At the GLLB-SC level, monoclinic Rb2InGaAs2O in Cm (at 4 GPa) (remark: doubtful) shows a harmonic average of the effective mass of holes over crystal directions of 0.472 m0.
According to AM05, monoclinic La2SSe2 in C2/m (remark: doubtful) has a harmonic average of the effective mass of holes over crystal directions of 0.934 m0.
At the DFT-PBEsol level, tetragonal SrWO4 ([110] axis strained uniaxially by +1.5%) (remark: doubtful) shows a harmonic average of the effective mass of holes over crystal directions of 2.354 m0.
At the DFT-PBEsol level, Pb4SnSeTe4 in I4/mmm (remark: doubtful: the gap is so narrow that the bands may be inverted) shows a harmonic average of the effective mass of holes over crystal directions of 0.085 m0.
At the DFT-PBEsol level, tetragonal Zn5In2S8 in I-4m2 ([110] axis strained uniaxially by -0.8%) shows a harmonic average of the effective mass of holes over crystal directions of 0.477 m0, an energy difference ΔE with respect to the unstrained lattice of 0.211 meV/atom and a longitudinal stress in uniaxial tension (+) or compression (−) of -0.345 GPa.
At the DFT-r2SCAN level, trigonal PbMg2Se2Te in P3m1 shows a harmonic average of the effective mass of holes over crystal directions of 0.384 m0.
At the SCAN level, rhombohedral LiNO3 in R-3c (uniaxial [1-100] strain of +1.5%, laterally clamped) (remark: doubtful) shows a harmonic average of the effective mass of holes over crystal directions of 3.669 m0.
At the vdW-DF-cx level, orthorhombic Tl2PdF3Br in Amm2 (remark: doubtful) shows a harmonic average of the effective mass of holes over crystal directions of 2.252 m0.
At the rev-vdW-DF2 level, monoclinic ZrTeSe4 in C2/m ((100)-plane biaxial strain: -1.5%) shows a harmonic average of the effective mass of holes over crystal directions of 0.145 m0, an energy difference ΔE with respect to the unstrained lattice of 4.276 meV/atom and a direction-averaged in-plane stress σip (positive for tension) of -1.720 GPa.
According to DFT-PBEsol, MoWO6 in P4mm (-1.6% uniaxial strain along [110]) (remark: doubtful: two programs disagree under PBEsol) has a harmonic average of the effective mass of holes over crystal directions of 3.033 m0 and an energy difference ΔE with respect to the unstrained lattice of 5.183 meV/atom.
At the SCAN level, GaBN2 in P3m1 shows a harmonic average of the effective mass of holes over crystal directions of 0.664 m0.
At the TPSS level, In2Al3P5 in R3m (-1% biaxial strain in the (0001) plane) shows a harmonic average of the effective mass of holes over crystal directions of 0.331 m0.
At the DFT-HSE06 level, monoclinic BaHfSb2O8 in C2/m ((001)-plane biaxial strain: -1.5%) (remark: doubtful) shows a harmonic average of the effective mass of holes over crystal directions of 3.256 m0.
According to DFT-r2SCAN, monoclinic Cd4HfSiO8 in P2/m has a harmonic average of the effective mass of holes over crystal directions of 2.589 m0.
According to TPSS, CsCl-type CsBr (remark: doubtful) has a harmonic average of the effective mass of holes over crystal directions of 1.370 m0.
At the vdW-DF-cx level, tetragonal ScPb2TaO6 in P4/mmm (at 16 GPa) (remark: doubtful) shows a harmonic average of the effective mass of holes over crystal directions of 0.436 m0.